* Lu12CoTa3O28 (C2): PBE0 formation energy -3.3 eV/atom
* NbS2ICl (P-1): r2SCAN+rVV10 formation energy -1.0 eV/atom
* Pt4Au5 (I4/mmm): DFT-r2SCAN formation energy 0.1 eV/atom
* Li4OCl2 (I4/mmm): DFT-r2SCAN formation energy -2.0 eV/atom
* Zr2Ir (I4/mcm): DFT-r2SCAN formation energy -0.7 eV/atom
* Sc3Se2S (Immm): DFT-r2SCAN formation energy -1.9 eV/atom
* Ca2LaO2(AsO4) (Cmc2_1), no spin: DFT-r2SCAN formation energy -2.9 eV/atom
* Bi8CuGa16S31 (P1): DFT-r2SCAN formation energy -0.7 eV/atom
* NaBaRhH6 (F-43m): DFT-r2SCAN formation energy -0.6 eV/atom
* Co4Ni12Si31 (R3m), no spin: DFT-r2SCAN formation energy -0.4 eV/atom
* TaNiB (Cmcm): DFT-r2SCAN formation energy -0.6 eV/atom
* TaNi9Ge2 (P4/mmm): DFT-r2SCAN formation energy -0.3 eV/atom
* Ni7Pt3 (Pmm2): DFT-r2SCAN formation energy 0.0 eV/atom [measured: Pt0.3Ni0.7 (alloy, Fm-3m): formation enthalpy -7.811 kJ/mol (298 K, solid solution, from solid Pt and Ni)]
* Tl3ScSe3 (P2_1/m): DFT-r2SCAN formation energy -1.0 eV/atom
* BaHf4N6 (P2_1/m): DFT-r2SCAN formation energy -1.8 eV/atom
* Na2ZnP2O7 (P21/c): DFT-r2SCAN formation energy -2.3 eV/atom
* Ba2Cd6In (P-3m1): r2SCAN+rVV10 formation energy -0.3 eV/atom
* MgZn3Se4 (P-43m): r2SCAN+rVV10 formation energy -1.0 eV/atom
* Ba7Ir6O19 (C2/m): DFT-r2SCAN formation energy -1.9 eV/atom
* Ca16Ge15SiN32 (I-4): r2SCANh formation energy -0.8 eV/atom
* Pb8Ge7SiF48 (P-1): PBE0 formation energy -2.6 eV/atom
* Ti15TaS32 (R-3m): DFT-r2SCAN formation energy -1.5 eV/atom
* zinc-blende magnesium sulphide: DFT-r2SCAN formation energy -1.7 eV/atom [measured: MgS (Fm-3m): formation enthalpy -346 kJ/mol (298.15 K)]
* RhCu2 (P-3m1): DFT-r2SCAN formation energy 0.0 eV/atom